First-principles data

proton bound to O at the 180° domain wall on (11-20) in R3c LiNbO3, the Y wall, charge +1, defect at (0.625, 0.875, 0.25) of the non-polar parent's rhombohedral cell, one defect per 82 Å² of wall; r2SCAN on r2SCAN+rVV10 geometries (remark: not checked against measurements; uncorrected for its images' field, which can attract the wall); binding energy to the wall (positive if they attract): 0.108 eV; size of its energy difference between the two domains: 0.017 eV
Si, pair made of an interstitial H atom and Au on a lattice site, charge -1, C1 but nearly Cs symmetry, local vibrational mode: the only one, mainly a stretch of Au-H; DFT-r2SCAN; share of the mode's kinetic energy (on the defect's H): 1; angle of the motion from a ⟨111⟩ direction (for the defect's H): 3 degrees
an isolated pair of neutral N and Ar atoms, lowest electronic state found, classical scattering by the repulsive part of the potential, by centre-of-mass energy; scalar-relativistic ωB97M-V (remark: not checked against measurements); momentum-transfer cross section (at 100 eV): 2.06 Å²; momentum-transfer cross section (at 300 eV): 1.18 Å²; momentum-transfer cross section (at 1000 eV): 0.484 Å²; momentum-transfer cross section (at 3000 eV): 0.189 Å²
bixbyite In<sub>2</sub>O<sub>3</sub>, pair made of a Si-for-In substitution and a N-for-O substitution, charge +3, C1 symmetry, local vibrational mode: the 2nd highest of 6, shared by the defect's N and Si; DFT-r2SCAN; share of the mode's kinetic energy (on the defect's N): 0.47; share of the mode's kinetic energy (on the defect's Si): 0.42; share of the mode's kinetic energy (on an O 1.37 Å from the defect's N): 0.04; share of the mode's kinetic energy (on an O 1.73 Å from the defect's Si): 0.03; angle of the motion from a ⟨100⟩ direction (for the defect's N): 24 degrees
(001)-oriented polar orthorhombic Hf<sub>0.5</sub>Zr<sub>0.5</sub>O<sub>2</sub> (space group Pca2_1) between short-circuited (110)-oriented tungsten electrodes, 8 cation planes thick, ordered alloy, bcc W strained to fit the film, abrupt single-domain model, polarization counted from cubic fluorite, with 1/2 O added for each outermost cation at its top interface, polarized away from the top interface; RPBE on r2SCAN+rVV10 geometries (remark: the same calculation in HSE06 missed its lab check); electron barrier (interface that the polarization points away from): 1.49 eV; electron barrier (interface that the polarization points toward): 1.68 eV; hole barrier (interface that the polarization points away from): 2.66 eV; hole barrier (interface that the polarization points toward): 2.47 eV
rock-salt AlN doped with 33.3 at.% Ga (cation basis), stress-free, one quasi-random Al32Ga16N48 cell; HSE06 on r2SCAN+rVV10 geometries (remark: this method missed its lab check); theoretical band gap (counting any defect levels): 4.1 eV
the gas-phase ion-pair formation e⁻ + TaH3 → TaH2⁺ + H⁻ + e⁻; r2SCAN-D4//ωB97X-D3(BJ) (remark: not checked against measurements); thermochemical threshold energy at 0 K: 9.92 eV
uncharged aqueous species [Si(C<sub>2</sub>H<sub>3</sub>O<sub>2</sub>)(OH)<sub>3</sub>], tetrahedral, singlet, ligand bound by 1 carboxyl O; ligand, in any protonation state: acetate; ωB97M-V/SMD//B3LYP-D4 with no outer waters; intrinsic atomic orbital charge on Si: 1.97 e; intrinsic atomic orbital charge on the acetate ligand: -0.54 e; mean intrinsic atomic orbital charge per hydroxide ligand: -0.48 e; intrinsic atomic orbital charge on the most positive H: 0.433 e
underdense amorphous InGaZnO<sub>4</sub> of density 5.53 g/cm³, O atom (bonded to 3 In and 1 Zn; 3.14 Å from the defect) at interstitial H (charge -1; as a hydroxyl; nearest metals Zn at 2.4 Å, Zn at 2.5 Å, Zn at 2.7 Å, In at 3.2 Å and Ga at 3.3 Å); DFT-r2SCAN (remark: not checked against measurements; a learned potential made the glass; it may ionize in a larger cell; metals trap two of the electrons, and in HSE06 such forms are almost never as stable as charge +1; includes a lasting rearrangement of the glass; without the cell's charged background, about 0.2 eV higher per unit of positive charge; with the core hole its sign may differ); initial-state O 1s binding-energy shift (relative to its element's mean in the defect-free film): 0.28 eV; initial-state O 1s binding-energy shift (relative to the same atom without the defect): 0.04 eV
fluorite-type CoSi<sub>2</sub>(111)/O (3.3 nm⁻²)/CoSi<sub>2</sub>(111) junction with both leads Si-terminated, listed from the bottom up, close-packed rows parallel, the two leads aligned; DFT-PBEsol (remark: the same calculation in r2SCAN missed its lab check; an idealized interface; a lower structure may exist); work of separation (at the weakest cut): 2.87 J/m²
Br + Rb system (two neutral atoms in free space), lowest electronic state found, classical scattering by the repulsive part of the potential, by centre-of-mass energy; scalar-relativistic PBE0 (remark: not checked against measurements); momentum-transfer cross section (at 100 eV): 4.93 Å²; momentum-transfer cross section (at 300 eV): 2.90 Å²; momentum-transfer cross section (at 1000 eV): 1.50 Å²; momentum-transfer cross section (at 3000 eV): 0.787 Å²
amorphous In-Zn oxide (In:Zn = 5:1), O atom (of a hydroxyl; neighbours In at 2.10 Å (which has 5 O), In at 2.23 Å (5 O), In at 2.30 Å (5 O); H at 0.974 Å; 0.97 Å from the defect) at interstitial H (charge -1; as a hydroxyl; nearest metals In at 2.4 Å, In at 2.7 Å, In at 2.7 Å, In at 2.7 Å and In at 2.8 Å); DFT-r2SCAN (remark: such values missed their lab check; a learned potential made the glass; it may ionize in a larger cell; metals trap two of the electrons, and in HSE06 such forms are almost never as stable as charge +1); quadrupole coupling C_Q of ¹⁷O: -6.16 MHz; field-gradient asymmetry η: 0.56
cleavage of the Si–N bond of the silicon nitride cluster model Si(NH<sub>2</sub>)<sub>2</sub>F-NH<sub>2</sub> by HF in aqueous solution, 3 further explicit waters, etchant at 1 mol/L, associative path; r2SCAN-D4/SMD//B3LYP-D4 (remark: this method missed its lab check); Gibbs energy of the reactant complex relative to the separated reactants (25 °C): 6.2 kJ/mol; Gibbs energy of the first transition state relative to the separated reactants (Si-F forms, 25 °C): 14.6 kJ/mol; Gibbs energy of the first intermediate relative to the separated reactants (adduct, 25 °C): -51.3 kJ/mol; Gibbs energy of the second intermediate relative to the separated reactants (adduct, 25 °C): -52.1 kJ/mol; Gibbs energy of the second transition state relative to the separated reactants (Si-N breaks, 25 °C): -23.4 kJ/mol; Gibbs energy of the product complex relative to the separated reactants (25 °C): -135.1 kJ/mol
one Sb atom on free-standing pristine monolayer 1H-NbS2; rev-vdW-DF2 (remark: the same calculation in r2SCAN+rVV10 missed its lab check); binding energy (at its deepest site, against the free atom, positive if bound): 2.94 eV; energy relative to the free atom (at the transition state for passing through): 2.11 eV; energy relative to bulk Sb (at its deepest site): -0.02 eV; energy relative to bulk Sb (at the transition state for passing through): 5.03 eV
the gas-phase reaction TaCl4(NHiPr) → TaCl4(NH2) + propene; transition-state theory on r2SCAN-D4//PBE0-D3(BJ) (remark: not checked against measurements); log10 of the high-pressure rate constant in s⁻¹ (200 °C): -11.4; log10 of the high-pressure rate constant in s⁻¹ (300 °C): -6.9; log10 of the high-pressure rate constant in s⁻¹ (400 °C): -3.7
hydroxylated α-Al<sub>2</sub>O<sub>3</sub>(1-102) surface with 4.1 terminal and 4.1 bridging OH groups per nm², band of the O-H stretch of OH bonded to Al (5 modes per cell), 1.2 nm² cell; rev-vdW-DF2 (remark: such values missed their lab check in r2SCAN+rVV10); harmonic wavenumber (intensity-weighted mean): 3730 cm-1